Simulation summary

formula; symmetry; system; method; remark; formation energy E_f [eV]
ZrOSe; P4/nmm; neutral Se vacancy, 24-atom cell, from the pure elements; PBE; doubtful: it includes the strain energy of another functional's geometry; 2.53
CdP2; Pna21; neutral Li interstitial, 24-atom cell, P-rich; PBEsol; -; 0.11
potassium iridium oxide K4IrO4; I4/m; neutral oxygen vacancy, 36-atom cell, from the pure elements; PBEsol; -; 3.56
HfZr4O10; I4/m; neutral O vacancy (next to 4 Zr), 45-atom cell, from the pure elements; optB88-vdW; doubtful: it includes the strain energy of another functional's geometry; 6.33
copper hydride Cu2H; C2/m; neutral hydrogen vacancy, 36-atom cell, H-rich; r2SCAN; -; -0.25
magnesium cadmium zinc oxide MgCdZn4O6; P3m1; neutral magnesium antisite on the zinc site (site 4 of 4), 36-atom cell, from the pure elements; r2SCAN; -; -2.54
Si4Ge3C; P-43m; neutral Ge vacancy, 32-atom cell, from the pure elements; PET-MAD-S 1.6 (machine-learned potential); -; 2.47
bismuth tantalum sulfide BiTaS4; Cm; neutral tantalum vacancy, 36-atom cell, from the pure elements; PBE+D3(BJ); -; 4.87
CaCdSi2O6; C2/c; neutral cadmium antisite on the calcium site, 40-atom cell, from the pure elements; r2SCAN+rVV10; doubtful: it includes the strain energy of another functional's geometry; 4.60
scandium vanadium nitride ScV4N5; P4/mmm; neutral vanadium vacancy, 30-atom cell, from the pure elements; PET-OMat-S (machine-learned potential); -; 3.25
Ga6PSb5; P1; neutral gallium antisite on the antimony site (site 5 of 5), 24-atom cell, from the pure elements; LDA; -; 0.91
TaNbCN; Pmm2; neutral carbon vacancy (next to 2 Nb and 4 Ta), 32-atom cell, from the pure elements; PBE; -; 1.66
gallium aluminum oxide GaAl3O6; Cm; neutral oxygen vacancy (site 5 of 6), 30-atom cell, from the pure elements; PBEsol; doubtful: it includes the strain energy of another functional's geometry; 5.52
intermetallic LiZn3; P6_3/mmc; neutral zinc vacancy, 24-atom cell, Zn-rich; PBE; -; 0.85
W2Se3Te; P-3m1; neutral tellurium vacancy, 36-atom cell, from the pure elements; rev-vdW-DF2; -; 2.01
intermetallic BaAgBi; P6_3/mmc; neutral silver vacancy, 24-atom cell, from the pure elements; PET-OMat-S (machine-learned potential); -; 0.20